DFT results

We ran r2SCAN with spin–orbit coupling on p-type carriers in tetragonal CdZnSe2 (space group P-4m2) and found that its S (900 K, doping 1e+18 cm⁻³) is 674 μV K⁻¹, its S (900 K, doping 1e+19 cm⁻³) is 477 μV K⁻¹, its S (900 K, doping 1e+20 cm⁻³) is 288 μV K⁻¹ and its S (900 K, doping 1e+21 cm⁻³) is 136 μV K⁻¹.
When p-type carriers in 2H-WS2 is calculated with r2SCAN with spin–orbit coupling (remark: The undoped crystal's own electrons and holes change the coefficient by 10 μV/K or more up to 10¹⁸ per cm³ at 900 K, and the second set's often at heavier doping and lower temperature too. Those values hang on the gap, and on giving electrons and holes the same relaxation time. r2SCAN usually makes a gap too narrow. HSE06 gives these bands a gap of 1.51 eV), the S (900 K, doping 1e+18 cm⁻³) is 551 μV K⁻¹, the S (900 K, doping 1e+19 cm⁻³) is 390 μV K⁻¹, the S (900 K, doping 1e+20 cm⁻³) is 204 μV K⁻¹ and the S (900 K, doping 1e+21 cm⁻³) is 83 μV K⁻¹.